DFT results

With DFT (LDA), we obtain for GeSb2Te7Y2 (space group P3m1, #156) (in the GeBi2Sb2Te7 lattice) a directionally averaged hole effective mass (harmonic mean) of 0.375 m_0. Calculations on Na5LiF6 (space group C2/m) with DFT-PBEsol yield a V/N of 12 Å³/atom. Calculations on HfO6VZr (space group P3m1, #156) with SevenNet-0 (machine-learned potential) (remark: without LO-TO splitting) yield a top zone-centre optical mode of 595 cm⁻¹. With DFT-PBEsol, we obtain for RbTe2Tl (space group P63/mmc, #194) (remark: doubtful) a density of states within about 0.2 eV of the Fermi energy of 0.313 states/eV per atom. With HSE06@PBE, we obtain for Li2NbO6Ta (space group R-3, #148) (+3% [11-20]/[1-100] shear strain) a calculated direct gap Eg,dir of 4.792 eV. Calculations on HfNbO4 (space group P-4m2, #115) (under uniaxial strain of +1.2% in the [001] direction) with DFT-PBEsol yield an average Poisson strain of -0.125 %. Calculations on Cs2HfS3 (space group P21/m, #11) (under uniaxial strain of -2.25% in the [001] direction) with DFT-PBEsol (remark: doubtful) yield a directionally averaged hole effective mass (harmonic mean) of 0.809 m_0. With DFT (r2SCAN), we obtain for Ba2O9PbSn3 (space group P4/mmm, #123) (at 5 GPa) (remark: doubtful) a directionally averaged hole effective mass (harmonic mean) of 1.450 m_0. With DFT-PBEsol, we obtain for In4GaPAs4 (space group R3m) (+2.4% uniaxial strain along [0001]) an a-axis length of 4.195 angstrom, a lattice constant c of 52.94 angstrom, a calculated density of 5.308 g cm⁻³, a ⟨dNN⟩ of 2.558 angstrom, a min. P–1NN distance of 2.387 angstrom and a first-shell P bond distance (max.) of 2.572 angstrom. Calculations on Mo7W (space group P2/m, #10) with DFT (LDA) yield a min. W–1NN distance of 2.700 angstrom and a first-shell W bond distance (max.) of 2.707 angstrom. Calculations on Hf2ZrTiS8 (space group P-42m) with DFT-PBEsol (remark: doubtful) yield a directionally averaged hole effective mass (harmonic mean) of 0.792 m_0. Calculations on V7WCN5 (space group Amm2) (+1.8% shear strain between [100] and [010]) with DFT (r2SCAN) yield a density of states within about 0.4 eV of the Fermi energy of 0.470 states/eV per atom, a strain-induced change in total energy of 2.142 meV per atom and a τ of 3.833 GPa.